Computed values

The (In_Cd + As_Te) complex in CdTe (cadmium telluride) (charge 0, atom: Cd with 1 As at 2.62 Å and 3 Te at 2.87 to 2.88 Å, 2.6 Å from the defect) was studied in DFT-r2SCAN, where its ground-state q_Bader(Cd) equals 0.58 e and its shift in the QTAIM atomic charge of Cd from its value in the defect-free crystal equals -0.02 e. An added Cd atom in MoP (molybdenum phosphide) [P-6m2] (having taken the site of one P, which it pushed off) was studied in DFT-r2SCAN, where its QTAIM atomic charge q(Cd) equals -0.06 e, its magnetic moment on the Cd atom equals 0 μ_B, its relaxation volume equals 25.4 Å³, its d_min(Cd-P) equals 2.47 Å and its d_min(Cd-Mo) equals 2.58 Å. Cd diffusion by exchange with a vacancy in Pd2Si (palladium silicide) [P-62m] (on Pd's site, paired with a vacancy of Pd) was studied in DFT-r2SCAN, where its cadmium Bader net charge in the minimum-energy state equals 0.51 e, its local magnetic moment on Cd in the most stable configuration equals 0 μ_B, its relaxation volume in the lowest-energy state equals 4.2 Å³, its closest Cd-Pd contact in the lowest-energy structure equals 2.73 Å and its closest Cd-Si contact in the lowest-energy structure equals 2.78 Å.